First-principles data

formula, space group, system, theory, result
monoclinic RbAlP, C2/m, +0.8% strain applied along the [010] axis, DFT-PBEsol, "hole mass (harmonic mean over directions) 0.457 m_e; energy relative to the unstrained cell 0.275 meV/atom; uniaxial stress, positive in tension 0.499 GPa"
tetragonal HfGe2, I4/mmm, -, DFT-r2SCAN, energy of formation -0.22 eV per atom
cubic Co11Si5, Pm-3m, -, DFT-PBEsol, energy of formation -0.37 eV per atom
monoclinic Ca5Cd, C2/m, -, DFT-r2SCAN, elastic Debye temperature 174.4 K
monoclinic Ti8CoIr, P21/m, sheared by +0.75% between the [001] and [100] axes, DFT-r2SCAN, density of states within about 0.4 eV of the Fermi level 1.180 states/eV per atom; energy relative to the unstrained cell 0.192 meV/atom; shear stress 0.500 GPa
rhombohedral Co2Pt2Ni3, R-3m, -3.6% strain applied along the [1-100] axis, DFT-PBEsol, volume 11.9 Å³ per atom
PbSiOSe2, P212121, -, r2SCANh, calculated smallest direct gap 2.576 eV
orthorhombic Fe2ClI5, Amm2, -, r2SCAN+rVV10, density of states within about 0.2 eV of the Fermi level 0.813 states/eV per atom; spin polarisation near the Fermi level 32.34 %; largest spin moment on one atom 3.572 μB